Formula, System, Functional, Remark, Transition-state Bader charge of the reacting O atom [e], Transition-state Bader charge of the reacting Si atom [e], Transition-state Bader charge of the reacting Ti atom [e], Transition-state Bader charge of the reacting N atom [e]
amorphous SiO₂ with 4.1 OH/nm², "reaction O-[C4H12NSi]* + Ti(NMe2)4 → O-Ti(NMe2)3* + [C4H12NSi]NMe2 (Ti(NMe2)4 = tetrakis(dimethylamido)titanium) at a full inhibitor layer of bis(dimethylamino)dimethylsilane (bound by SiMe2(NMe2)2 + H* → SiC4H12N* + C2H7N; 2.1 per nm²), 1.45 nm² surface unit cell", r2SCAN+rVV10, an unconfirmed saddle; one patch of a glass that a learned potential made; the slab has a lower form, -1.68, 3.04, 2.06, -1.22